First-principles data

1. wurtzite CdS, -2.4% biaxial strain in the (11-20) plane: GGA-PBEsol εzz (z normal to the (112̄0) plane) 2.889 %
2. Zn₂AsBr (No. 156), -3% biaxial strain in the (11-20) plane: DFT-LDA εzz (z normal to the (112̄0) plane) 2.683 %
3. Ti2SiGe (P-6m2), -2% biaxial strain in the (11-20) plane: GGA-PBEsol εzz (z normal to the (112̄0) plane) 3.377 %
4. Mn₂CoNiSb₂ (No. 160), -1.6% biaxial strain in the (11-20) plane: GGA-PBE εzz (z normal to the (112̄0) plane) 1.369 %
5. ZrNiAl-type YPdAl, -1% biaxial strain in the (11-20) plane: GGA-PBE εzz (z normal to the (112̄0) plane) 1.176 %
6. ordered Mg₀.₃₇₅Zn₀.₆₂₅O (No. 156), +2% biaxial strain in the (11-20) plane: GGA-PBEsol εzz (z normal to the (112̄0) plane) -2.016 %
7. ordered Hg₀.₅Zn₀.₅S₀.₅Se₀.₅ (No. 156), -1% biaxial strain in the (11-20) plane: GGA-PBEsol εzz (z normal to the (112̄0) plane) 1.158 %
8. 19H-SiC (No. 156), +1.5% biaxial strain in the (11-20) plane: r2SCAN meta-GGA εzz (z normal to the (112̄0) plane) -0.402 %